K2HfCl6 (R-3) | G0W0@r2SCAN, before the exciton | calculated E<sub>g</sub> (G0W0, no excitonic correction): 7.41 eV
KZn₂PS (I4mm, #107) | G0W0@r2SCAN, before the exciton | calculated E<sub>g</sub> (G0W0, no excitonic correction): 3.15 eV